DFT results

compound, space group, case, theory, result
CuCo2As2O8, P-1, "(001) surface, 18.7 Å film", r²SCAN+rVV10, calculated E_gap 0.2 eV
C1 Mo2 N1 Ta2, P3̄m1, -, DFT (PBEsol), "near-Fermi-level density of states (DOS, window half-width ≈ 0.2 eV) 0.532 states/eV per atom; Hill shear modulus 126.2 GPa; modulus of elasticity (Hill average) 328.6 GPa; elastic stiffness constant C11 442.6 GPa; elastic stiffness constant C12 170.4 GPa; elastic stiffness constant C13 201.4 GPa"
Al2 In3 N2 P3, R3m, -, DFT (r2SCAN), formation energy -0.4 eV/atom
Cu2 Pd1 Sc8, C2/m, "(110) face, film thickness 13.4 Å", DFT (PBEsol), specific surface energy 1.6 J m-2
wurtzite-stannite Cu₂HgSiS₄, -, "ruthenium dopant on a silicon site (Ru(Si)), 1 out of 4", DD-r²SCANH, calculated width of the largest electronic gap close to EF 1.308 eV; calculated highest occupied to lowest unoccupied eigenvalue gap 1.308 eV
Zn8SSeTe6, Pmm2, "neutral Te interstitial, 32-atom cell, from the pure elements", DFT (r2SCAN), formation enthalpy 2.1 eV
As2 Sc1 Ti1, C2/m, -, PET-MAD-S 1.6 (machine-learned potential), atomic volume 19 Å³/atom
Ru5 Sc6 Sn1, Immm, "(001) face, film thickness 20.3 Å", r²SCAN+D3(BJ), specific surface energy 2.6 J m-2